zinc-blende GeSi [F-43m], Ce on Ge's site by DFT (r2SCAN) => nearest-neighbour Ce–Si distance, charge state +1 2.76 Å, displacement of Ce from the lattice site in charge state +1 1.23 Å, nearest-neighbour Ce–Si distance, charge state 0 2.75 Å, displacement of Ce from the lattice site in charge state 0 1.25 Å, nearest-neighbour Ce–Si distance, charge state -1 2.76 Å, displacement of Ce from the lattice site in charge state -1 1.16 Å